At the HSE06@PBE level, a (11-20)-oriented surface of LiBSe2 [P3m1] (3.5 Å thin film) shows an ionisation energy of 6.24 eV.
According to vdW-DF-C09, a freestanding sheet of GaIn5Te3Se3 [Cm] (1-layer-thick film) has an ionisation energy of 5.55 eV.
At the PBEsol level, a freestanding sheet of PbBr2 shows an ionisation energy of 6.92 eV.
According to HSE06@PBE, a (001)-oriented surface of moganite (SiO2) (10.3 Å thin film) has an ionisation energy of 8.06 eV. In the lab, SiO2 (amorphous) shows an ionisation energy of 9.4 eV.
At the PBEsol level, a sheet of SnPt2Se6 shows an ionisation energy of 5.43 eV.
According to PBEsol, a (11-20)-oriented surface of AlInPSb [R3m] (6.3 Å thin film) has an ionisation energy of 5.00 eV.
At the PBE level, the (11-20) surface of w-BN [P63mc] (6.4 Å film) shows an ionisation energy of 6.47 eV.
At the r2SCAN+SOC level, a thin (110)-oriented layer of SrF2 (approx. thickness 8 Å, Pb instead of the outermost Sr) shows an ionisation energy of 6.47 eV.